Calculated properties

BaGa4O7 (#176) | MACE-MPA-0 (machine-learned potential) | elastic tensor component C44 55.91 GPa | νH 0.295 | longitudinal acoustic velocity (polycrystalline average) 6.118 km/s | transverse acoustic velocity vT in polycrystalline form 3.301 km/s | Debye temperature from elastic constants 462.7 K
Y6NiI10 (#2), I-site Te (Te_I) (site 2 of 5), 10% Te | HSE06 | unit-cell edge length a 7.624 angstrom | b-axis length 9.584 angstrom | unit-cell parameter c 9.716 angstrom | average distance from the dopant site to its 3 nearest neighbors 3.009 angstrom | per-atom volume change ΔV/V0 -0.554 %
MgCrO3(0001) slab (#148), 9.1 Å film | LDA (remark: doubtful: it includes the strain energy of another functional's geometry) | surface energy per unit area 1.05 J m⁻²
CaY2In9 (#123) | r2SCAN | N(E) within ~0.4 eV of EF 0.434 states/eV per atom
HfPd9Sn2 (#123), Sn-site Al (Al_Sn), 1 in 4 | WC (remark: doubtful: it includes the strain energy of another functional's geometry) | ΔE_sub -0.54 eV
GeO2(010) slab (#9), 13.4 Å film | r2SCAN (remark: doubtful: the cells may differ in a second way, such as a distortion that only some of them made, so their differences needn't come from the stated change) | surface energy per unit area 1.01 J m⁻²
MgIn7 (#225), Mg-site Cd (Cd_Mg), 1 in 4 | PET-OMAD-S (machine-learned potential) | ΔE_sub 0.31 eV
PbSn2Te3(100) slab (#71), 4.5 Å film | HSEsol+SOC | conduction band minimum below the vacuum level 3.76 eV
TiNi4 (I4/m), (110) surface, 11.9 Å film | WC | N(E) within ~0.2 eV of EF 1.195 states/eV per atom
Ni3GeSe4 (#121), neutral interstitial Se (Se_i), 32-atom cell | r2SCAN (remark: doubtful: the cells may differ in a second way, such as a distortion that only some of them made, so their differences needn't come from the stated change) | N(E) within ~0.4 eV of EF 0.588 states/eV per atom
Mn3Pt(311) slab (#221), 4.3 Å film | PBEsol (remark: doubtful) | magnetization M 1.15 μ_B/atom
MgY2Te4(001) slab (#12), 13.1 Å film | HSE06 | surface energy per unit area 1.01 J m⁻²